DFT results

1. amorphous SiO2 with 4.1 OH per nm², band of the O-H stretch of OH bonded to Si (2 modes per cell) at the reacting site before the step O-H* + Hf(NEtMe)4 → O-Hf(NEtMe)3* + HNEtMe, 1.5 nm² cell: PBEsol (remark: not checked against measurements; one small patch, and a learned potential made the glass; rough, from few k-points) IIR per cell (in-plane, x + y) 160 km/mol
2. (001) facet of monoclinic HfO2 hydroxylated to 7.6 bridging OH sites per nm², band of the bend of OH bonded to two Hf (the highest in wavenumber of 3 such; 2 modes per cell) at the reacting site before the step O-H* + SiMe3(NMe2) → O-SiMe3* + HNMe2, computational cell 1.1 nm² in area: rev-vdW-DF2 (remark: not checked against measurements) out-of-plane IR intensity per cell 1.2 km/mol
3. Si(110) covered with adsorbed H, band of the bend of GeH bonded to Ge and two Si (4 modes per cell) at the reacting site before the step H* + H* → H2(g) (at two bonded surface atoms (Ge-H and Ge-H)), computational cell 1.3 nm² in area: r2SCAN+rVV10 (remark: not checked against measurements; this method's intensities are noisy on Si and Ge, and weak ones by twofold or more) out-of-plane IR intensity per cell 1.6 km/mol
4. hydroxylated α-Al2O3(0001), with 15.3 bridging OH per nm², band of the bend of OH bonded to two Al (one mode per cell) at the reacting site after the step O-H* + SiH3(NSi2H6) → O-SiH3* + disilazane, 1.4 nm² cell: PBEsol (remark: not checked against measurements; the product may have lower forms) out-of-plane IR intensity per cell 6.3 km/mol
5. clean Si0.5Ge0.5(001)-2×1, band of the bend of SiH bonded to two Cl and Si (the higher in wavenumber of 2 such; one mode per cell) at the reacting site after the step SiH2Cl2(g) → SiHCl2* + H* (at the two atoms of one dimer (bare Si and bare Si)), computational cell 2.5 nm² in area: rev-vdW-DF2 (remark: not checked against measurements; the product may have lower forms) out-of-plane IR intensity per cell 1.1 km/mol
6. bare AlN(10-10), band of the antisymmetric C-H stretch of CH3 bonded to Al and Si (one mode per cell) at the reacting site after the step SiMe3(NMe2) → SiMe3* + NMe2*, computational cell 0.9 nm² in area: r2SCAN+rVV10 (remark: not checked against measurements; the product may have lower forms) out-of-plane IR intensity per cell 0.1 km/mol
7. OH/H-terminated Ge(100)-(2×1) (one of each per dimer, all OH on the same side of the dimer row), band of the bend of OH bonded to Ge (the lower in wavenumber of 2 such; one mode per cell) at the reacting site after the step O-H* + HfCl4 → O-HfCl3* + HCl, computational cell 1.3 nm² in area: PBEsol (remark: not checked against measurements; the product may have lower forms) out-of-plane IR intensity per cell 16 km/mol
8. amorphous InGaZnO4 with a surface OH density of 6.9 nm⁻², band of the O-H stretch of hydrogen-bonded OH bonded to Ga and In (one mode per cell), computational cell 1.2 nm² in area: rev-vdW-DF2 (remark: not checked against measurements; one small patch, and a learned potential made the glass) out-of-plane IR intensity per cell 7.7 km/mol
9. β-phase Si3N4 (0001) surface with areal densities of 6.0 NH2/nm² and 6.0 NH/nm², band of the rock of NH2 bonded to Si (5 modes per cell) at the reacting site before the step N-H* + Hf(NEtMe)4 → N-Hf(NEtMe)3* + HNEtMe, computational cell 1.5 nm² in area: rev-vdW-DF2 (remark: not checked against measurements) out-of-plane IR intensity per cell 3.3 km/mol